Calculated properties

polar orthorhombic (Pca21) Hf0.5Zr0.5O2 with Ge on 6.25% of the cation sites, (001) epitaxial film, biaxial strain of -1%, alloy modelled by one Hf15Zr15Ge2O64 SQS, spatially uniform switching where the spacer layers turn polar and the polar layers turn into spacers
functional: HSE06 on r²SCAN+rVV10 geometries
calculated band gap Eg (at the transition state): 5.75 eV

AbA BcB AbA CaC AbA polytype of 5-layer WS2, anion positions in capital letters, lowest atomic plane first
functional: rev-vdW-DF2
remark: not checked against measurements
calculated band gap Eg: 1.07 eV

wurtzite Al0.75Sc0.25N with Mg on 6.25% of the cation sites and compensating vacancies on 2.08% of the N sites, stress-free, one quasi-random Al33Sc12Mg3N47 cell
functional: HSE06 on r²SCAN+rVV10 geometries
remark: this method missed its lab check
calculated band gap Eg (counting any defect levels): 2.38 eV

orthorhombic Pca2₁ ZrO2, film orientation (001), biaxial strain ε = +2%
functional: HSE06 on r²SCAN+rVV10 geometries
remark: not checked against measurements
calculated band gap Eg: 5.52 eV

zinc blende Al0.75Sc0.25N with La on 16.7% of the cation sites, stress-free, one quasi-random Al28Sc12La8N48 cell
functional: PBEsol
remark: the same calculation in HSE06 missed its lab check
calculated band gap Eg (counting any defect levels): 2.09 eV

anatase TiO2, (100) film at -0.5% biaxial strain, space group Imma
functional: HSE06 on r²SCAN+rVV10 geometries
remark: not checked against measurements
calculated band gap Eg: 3.68 eV

monoclinic P21/c ZrO2 with 12.5% cation-site Fe doping and 3.12% of O sites vacant for charge compensation, 0 GPa, Zr28Fe4O62 quasirandom supercell, single configuration
functional: HSE06 on r²SCAN+rVV10 geometries
remark: not checked against measurements
calculated band gap Eg (counting any defect levels): 3.79 eV

monolayer GeSe in the SnS structure, εxx = εyy = -2%, geometry optimized from a polar structure
functional: HSE06 on r²SCAN+rVV10 geometries
remark: not checked against measurements
calculated band gap Eg: 1.49 eV

antipolar Pbca-ZrO2 with 6.25% of the host cations replaced by gadolinium and 6.25% by niobium, 0 GPa, Zr28Gd2Nb2O64 quasirandom supercell, single configuration
functional: LDA
remark: not checked against measurements; 4f levels left out
calculated band gap Eg (counting any defect levels): 3.21 eV

polar orthorhombic (Pca21) Hf0.5Zr0.5O2 with Ce on 3.12% of the cation sites, fully relaxed, one Zr16Hf15CeO64 SQS, lowest unconstrained polarization switching pathway found for 32 f.u.
functional: HSE06 on r²SCAN+rVV10 geometries
calculated band gap Eg (at the transition state): 4.16 eV

wurtzite Al0.75Sc0.25N with Ca on 6.25% of the cation sites and compensating vacancies on 2.08% of the N sites, stress-free, one quasi-random Al33Sc12Ca3N47 cell
functional: HSE06
remark: this method missed its lab check
calculated band gap Eg (counting any defect levels): 3.28 eV

Ca/V co-doped rocksalt AlN with 33.3% Ca and 16.7% V on the cation sites, 0 GPa, Al24Ca16V8N48 quasirandom supercell, single configuration
functional: HSE06 on r²SCAN+rVV10 geometries
remark: this method missed its lab check
calculated band gap Eg (counting any defect levels): 2.20 eV

bilayer of WSSe (Se-W-S from the bottom) on WSSe (S-W-Se from the bottom) in AbA BaB stacking, anion positions in capital letters, lowest atomic plane first
functional: LDA
remark: not checked against measurements
calculated band gap Eg: 1.36 eV

monoclinic P21/c HfO2 with 6.25% cation-site Lu doping and 1.56% of O sites vacant for charge compensation, 0 GPa, Hf30Lu2O63 quasirandom supercell, single configuration
functional: HSE06
remark: not checked against measurements
calculated band gap Eg (counting any defect levels): 5.21 eV

monoclinic P21/c ZrO2 with 6.25% cation-site B doping and 1.56% of O sites vacant for charge compensation, 0 GPa, Zr30B2O63 quasirandom supercell, single configuration
functional: PBEsol
remark: not checked against measurements
calculated band gap Eg (counting any defect levels): 3.65 eV

polar orthorhombic (Pca21) ZrO2 with Ca on 3.12% of the cation sites and compensating vacancies on 1.56% of the O sites, (111) film at +3% biaxial strain, one quasi-random Zr31CaO63 cell, lowest unconstrained path found for polarization reversal in 32 formula units
functional: HSE06 on r²SCAN+rVV10 geometries
calculated band gap Eg (at the transition state): 5.24 eV